Crystal & Space group & Case & Method & Remark & Result \\
\hline
wurtzite Al0.75Sc0.25N with In on 12.5% of the cation sites & - & stress-free, one quasi-random Al30Sc12In6N48 cell, uniform polarization reversal through the layered hexagonal structure & HSE06 on r²SCAN+rVV10 geometries & not checked against measurements & switching barrier 158.8 meV per formula unit \\
Si(100)-(2×1):H,NH$_{2}$ with one of each on every dimer and all NH$_{2}$ along the same edge of the row & - & surface Si atom (bonded to N and 2 Si, and to O of the adsorbate; 1.8 Å below the adsorbate-free surface's top heavy atom) beside reacted MoO2Cl2 (split into Cl2MoO (on N) and O (on Si)), areal coverage of 0.85 per square nanometer & r²SCAN on r²SCAN+rVV10 geometries & other products may be lower & Bader charge of Si (ground state) 1.29 e; Bader charge of Si (with the core hole, counting its charge) 0.66 e \\
clean Ru(0001) & - & reaction [C2H5S]* + HfCp(NMe2)3 → NMe2* + [C2H5S]Hf(C5H5)(NMe2)2 (HfCp(NMe2)3 = (cyclopentadienyl)tris(dimethylamido)hafnium) at a full inhibitor layer of diethyl sulfide (bound by Et2S → C2H5S* + C2H5*; 2.5 per nm²), in-plane cell area 1.57 nm² & r²SCAN+rVV10 & not checked against measurements & transition-state energy (relative to the separated reactants) 2.11 eV; activation barrier (from the adsorbed state) 3.01 eV; reaction energy (from the separated reactants to the adsorbed products) 1.39 eV; reaction energy (from the separated reactants to the separated products) 2.30 eV \\
initially bare MgO(100), after replacing 2.8 O per nm² by 2 Cl each & - & 1.41 nm² cell & HSE06//r²SCAN+rVV10 & a rebuilt layer, which a real surface needn't reach & shift of the vacuum level from the unmodified surface (against the potential deep in the slab) 2.44 eV \\
tetragonal (P42/nmc) ZrO2 with B on 6.25% of the cation sites and compensating vacancies on 1.56% of the O sites & - & stress-free, one quasi-random Zr30B2O63 cell & r2SCAN meta-GGA & the same calculation in r2SCAN+rVV10 missed its lab check; the tetragonal cell is distorted, and is tetragonal only on average & mean static permittivity (at fixed strain) 30.3; lowest principal static permittivity (at fixed strain) 26.5; middle principal static permittivity (at fixed strain) 30.2; highest principal static permittivity (at fixed strain) 34.2 \\
B2 CuZn & - & - & RPBE + Boltzmann transport & the same calculation in r2SCAN missed its lab check & electron mean free path at 295 K, as ρλ over the phonon-limited resistivity 14.9 nm; current-weighted electron mean free path at 295 K 15.7 nm \\
oxygen vacancy in TiN(001)/a-Al$_{2}$O$_{3}$/TiN(001) stack with 5.2 extra O atoms per nm² & - & interface #1, 3.9 Å from the electrode's outermost atomic layer, in amorphous Al$_{2}$O$_{3}$, CN = 3 (Al), 8.6×10¹³/cm² & HSE06 hybrid DFT & one site in one model; not checked against measurements & formation energy at the electrode's Fermi level (against O2 molecules) 4.23 eV; scavenging energy to move this site's O into the electrode (negative if favourable) (between the electrode's inner atoms) 5.97 eV; scavenging energy to move this site's O into the electrode (negative if favourable) (in a vacancy of N that the electrode already has) -0.23 eV; energy to move this site's O to the nearer interface (negative if favourable) 2.22 eV \\
gaseous trimethoxyphosphine (P(OMe)3) & - & C atom (bonded to 3 H and O; one of 3 alike), isolated-molecule calculation & PBEsol ΔSCF on r²SCAN+rVV10 geometries & - & core-level C 1s binding energy (from the vacuum level, calibrated to one measured line) 292.29 eV; core-level C 1s binding-energy shift (relative to C bonded to 4 H in gaseous CH4) 1.45 eV \\
•N≡Ga3 center near the interface of Al$_{2}$O$_{3}$ on GaN(0001) & - & interface 2 (Al$_{2}$O$_{3}$ on N-polar GaN(000$\bar{1}$)), 1.3 Å into the GaN & r2SCAN meta-GGA & one site in one model; the same calculation in HSE06 failed its lab check on Si and SiC & transition level above valence band of GaN (0/-1) 0.83 eV \\
one Ne atom on free-standing graphene with a divacancy & - & permeation TS & r²SCAN+rVV10 & - & harmonic wavenumber of the guest with the sheet held still (highest mode) 635 cm-1; harmonic wavenumber of the guest with the sheet held still (2nd highest mode) 407 cm-1; imaginary wavenumber along the path with the sheet held still 323 cm-1 \\
wurtzite CdSe & P6$_{3}$mc & C$_{\mathrm{Se}}$ center & DD-RSH-CAM & a further charge may be stable & highest stable charge 3 e \\
near-interface C dangling bond with three Si back-bonds at SiO$_{2}$ on both polar faces of 4H-SiC, in model 3 & - & 0.9 Å into the 4H-SiC from its (000$\bar{1}$) carbon-face interface with SiO$_{2}$ (interface 2) & HSE06 hybrid DFT & one site in one model; this method failed its lab check & transition level above valence band of 4H-SiC (0/-1) 1.72 eV \\
a-Si$_{3}$N$_{4}$ with 4.3 NH$_{2}$/nm² and 4.3 NH/nm² & - & C atom (bonded to 3 H and N; C-N 1.46 Å) of intact adsorbed Zr(NMe2)4, areal coverage of 0.86 per square nanometer & r²SCAN ΔSCF on r²SCAN+rVV10 geometries & its lab check passed, but had no case like this; one small patch, and a learned potential made the glass; the surface is metastable, as it has a lower form; partly dissociated, with a bond stretched by over 18%; a bond of the surface opens & core-level C 1s binding energy (from the vacuum level of the adsorbate-free surface, calibrated to one measured line) 289.10 eV \\
Ni(EtCp) adsorbed on Ni/Si-terminated NiSi(010) (axes b < a < c) & - & - & rev-vdW-DF2 & - & shortest bond from adsorbate Ni to surface Si 2.21 Å; shortest bond from adsorbate Ni to surface Ni 2.52 Å; shortest bond from adsorbate C to surface Ni 2.14 Å; shortest bond from adsorbate C to surface Si 1.94 Å; longest C-C bond length within the adsorbate 1.53 Å; longest Ni-C bond length within the adsorbate 2.17 Å \\
bare RuAl(110) & - & W atom (bonded to O and 4 Cl, and to 2 Ru of the surface) of intact adsorbed WOCl4, coverage 1.00 per nm² & RPBE ΔSCF on r²SCAN+rVV10 geometries & not checked against measurements; at best metastable, as a reacted form is lower; less sure for a transition metal in a compound & core-level W 4f7/2 binding-energy shift (relative to W bonded to O and 4 Cl in gaseous WOCl4, after adding the adsorbate-free surface's work function) -5.03 eV \\
α-SiZr & Pnma & structure optimized with r2SCAN, axes chosen so that a > c > b & LAK + Boltzmann transport with a constant mean free path & not checked against measurements & transverse orbital magnetoresistance Δρ/ρ (averaged over three axes, with field times mean free path at 100 T nm) 4.2 %; transverse orbital magnetoresistance Δρ/ρ (averaged over three axes, with field times mean free path at 1000 T nm) 130 %; longitudinal orbital magnetoresistance Δρ/ρ (averaged over three axes, with field times mean free path at 100 T nm) 1.9 %; longitudinal orbital magnetoresistance Δρ/ρ (averaged over three axes, with field times mean free path at 1000 T nm) 36 % \\
gaseous B(SMe)3 & - & name: tris(methanethiolato)borane & binary-encounter-Bethe (BEB) theory on Hartree-Fock orbitals with an ωB97M-V threshold & not checked against measurements & total electron-impact ionization cross section at 10 eV 0.570 Å²; total electron-impact ionization cross section at 12 eV 1.72 Å²; total electron-impact ionization cross section at 15 eV 4.26 Å²; total electron-impact ionization cross section at 20 eV 9.13 Å²; total electron-impact ionization cross section at 30 eV 15.8 Å²; total electron-impact ionization cross section at 50 eV 20.8 Å² \\
non-crystalline In–Ga–Zn oxide with [In]:[Ga]:[Zn] = 5:1:6 & - & O atom (bonded to 3 Zn; 2.81 Å from the defect) at an O vacancy holding one H (charge -1; as H on metal; the missing O was bonded to 2 In and 2 Zn; nearest metals Zn at 2.0 Å, Zn at 2.1 Å, In at 2.1 Å, In at 2.3 Å and In at 3.7 Å) & LAK on r²SCAN geometries & such values missed their lab check; a learned potential made the glass; metals trap two of the electrons, and in HSE06 such forms are almost never as stable as charge +1; includes a lasting rearrangement of the glass; the sign means little, as η is near 1 & quadrupole coupling C_Q of ¹⁷O 2.77 MHz \\
F-covered amorphous HfO$_{2}$ (6.7 F atoms/nm²) & - & ligand transfer F* + Ga(NMe2)3 → NMe2* + GaF(NMe2)2, which hands NMe2 to a top Hf atom (originally bonded to 5 F and 1 O), 1.19 nm² slab cell & r²SCAN+rVV10 & one patch of a glass that a learned potential made; the surface is metastable, as it has a lower form & zero-point correction to the activation barrier (from the adsorbed state) -0.05 eV; zero-point correction to the transition-state energy (relative to the separated reactants) 0.02 eV; zero-point correction to the adsorption energy before reaction 0.07 eV \\
aqueous cleavage of the Si-O bond of SiF2-O in the ring SiF2O(SiH2O)3 (a cluster model of SiO2) by acid hydrolysis with H3O⁺ & - & associative attack at 1 molar etchant, with 3 more water molecules included explicitly & LC-ωPBE-D3(BJ)/SMD//B3LYP-D4 & this method missed its lab check; probably too high, as the hydronium must stay beside the bond & Gibbs energy barrier at 25 °C (largest rise from the reactants or any minimum reached first) 79.5 kJ/mol; log10 of the Eyring rate per bond in s⁻¹ (25 °C, 1 mol/L of etchant) -1.1 \\
an isolated pair of neutral As and Ru atoms & - & lowest electronic state found, relative to the separate atoms & scalar-relativistic PBE0 & not checked against measurements & interaction energy (0.7 Å apart) 667.0 eV; interaction energy (0.8 Å apart) 408.4 eV; interaction energy (0.9 Å apart) 257.0 eV; interaction energy (1 Å apart) 162.9 eV; interaction energy (1.1 Å apart) 102.2 eV; interaction energy (1.2 Å apart) 62.86 eV \\
Ti_Pt point defect in suspended monolayer 1T-PtSe$_{2}$ & - & - & r²SCAN+rVV10 & a lower bound, as the guest's own compounds aren't counted; not checked against measurements & formation energy when neutral (Pt-rich, with Ti from hcp Ti) -2.12 eV; formation energy when neutral (Se-rich, with Ti from hcp Ti) -3.19 eV \\
a-In-Ga-O (cation ratio In:Ga = 1:2) & - & In atom (neighbours O at 2.01, 2.03, 2.05, 2.27 and 2.31 Å; nearest metal Ga at 3.00 Å; 5.1 Å from the defect) at an O vacancy (charge +1; the missing O was bonded to 3 Ga; nearest metals Ga at 1.8 Å, Ga at 2.0 Å, Ga at 2.2 Å, In at 3.3 Å and Ga at 3.4 Å) & r2SCAN meta-GGA & a learned potential made the glass; this form is never the stable one in HSE06 & net s spin on the atom (in its PAW sphere) 0.002 electrons; net p spin on the atom (in its PAW sphere) 0.001 electrons; net d spin on the atom (in its PAW sphere) 0.001 electrons \\
α-cristobalite SiO$_{2}$(101) with a surface fluorine density of 4.9 nm⁻² & - & etch step (*O)SiF3 + H(g) → *OH + SiF3(g) (H• breaking the last Si-O back bond, from the O side; once the site has reacted with 2 HF), A$_{cell}$ = 1.63 nm² & transition-state theory on r²SCAN+rVV10 & this method missed its lab check on barriers; a lower path may exist; semilocal DFT tends to lower or remove radicals' barriers & log10 of the rate of crossing the barrier in s⁻¹ (from the gas at 1 Torr, per free site, 25 °C) -20.6; log10 of the rate of crossing the barrier in s⁻¹ (from the gas at 1 Torr, per free site, 250 °C) -9.5; log10 of the rate of crossing the barrier in s⁻¹ (from the gas at 1 Torr, per free site, 600 °C) -3.6 \\
amorphous Ga-Zn oxide (Ga:Zn = 1:2) & - & random atom, defect-free & HSE06 ΔSCF on r²SCAN geometries & not checked against measurements; a learned potential made the glass & core-level Ga 2p binding-energy shift (relative to its element's mean in the defect-free film, mean over 4 sites) -0.23 eV; core-level Ga 2p binding-energy shift (relative to its element's mean in the defect-free film, lowest of 4 sites) -0.61 eV; core-level Ga 2p binding-energy shift (relative to its element's mean in the defect-free film, highest of 4 sites) 0.13 eV; scatter (1σ) of the core-level Ga 2p binding-energy shift (over 4 sites) 0.33 eV; core-level O 1s binding-energy shift (relative to its element's mean in the defect-free film, mean over 16 sites) 0.05 eV; core-level O 1s binding-energy shift (relative to its element's mean in the defect-free film, lowest of 16 sites) -0.81 eV \\
Al atom inserted into amorphous W$_{4}$N & - & relaxed from the largest voids, site-averaged & RPBE on r²SCAN geometries & not checked against measurements; a learned potential made the glass & solution energy (against bulk Al) 0.65 eV \\
CH$_{3}$C(CH)CH$_{3}$/Mo(110) & - & - & rev-vdW-DF2 & this method missed its lab check & formation energy (against CH4(g) and H2(g)) 2.00 eV \\
gaseous BCl(NEtMe) & - & name: chloro(ethylmethylamido)boron & ωB97X-D3(BJ) & - & Hirshfeld charge on the B atom 0.06 e; Hirshfeld charge on the Cl atom -0.10 e; Hirshfeld charge on the ethylmethylamido ligand 0.04 e; Hirshfeld spin population on the B atom 0.75; Hirshfeld spin population on the Cl atom 0.13; Hirshfeld spin population on the ethylmethylamido ligand 0.11 \\
non-crystalline In–Ga–Zn oxide with [In]:[Ga]:[Zn] = 1:4:1 & - & O atom (bonded to 1 In and 3 Ga; 3.87 Å from the defect) at an O vacancy (charge +2; the missing O was bonded to 3 Ga; nearest metals Ga at 2.0 Å, Ga at 2.1 Å, Ga at 2.2 Å, Ga at 2.9 Å and Ga at 3.5 Å) & HSE06 on r²SCAN geometries & such values missed their lab check; a learned potential made the glass; includes a lasting rearrangement of the glass; the sign means little, as η is near 1 & quadrupole coupling C_Q of ¹⁷O -2.17 MHz \\
the reaction SiF2I* → SiF2* + I* on Si-terminated Mo3Si(110) & - & - & RPBE//rev-vdW-DF2 & not checked against measurements & reaction energy (each species adsorbed separately) 0.17 eV \\
gaseous GeH3(NCO) & - & - & PBE0-D3(BJ) & - & dipole moment 2.98 D; HOMO energy -8.40 eV; computed HOMO-LUMO gap 7.87 eV; zero-point energy 96.8 kJ/mol; standard entropy at 298 K 318 J/(mol K); harmonic wavenumber of the strongest infrared band 2374 cm-1 \\
MoSi$_{2}$ & - & ledge along [1$\bar{1}$0] on the (110)-oriented surface, C11b structure, unreconstructed, one layer high, from the vicinal (2 2 -1) surface with terraces 15.6 Å wide, third lowest-energy edge termination in PBEsol at midway chemical potentials, whose least coordinated atom is Mo with 5 neighbours, with 1 fewer Si atom per period than the crystal and its terraces would have & GGA-PBEsol & such dipoles came out smaller than the few measured ones & step dipole moment per period (positive if it lowers the work function) 0.556 D \\